DFT results

PBEsol predicts that Ca2PtRh3 intermetallic (#166) has an E_form of -0.54 eV/atom.

LDA gives CuSiAsTe (#160) an E_form of 0.12 eV/atom.

BLYP gives the scandium hafnium tantalum oxide ScHfTaO6 (#102) (remark: doubtful: it includes the strain energy of another functional's geometry) an E_form of -3.47 eV/atom.

r2SCAN predicts that In5P2AsSb2 (R3m) has an E_form of -0.28 eV/atom.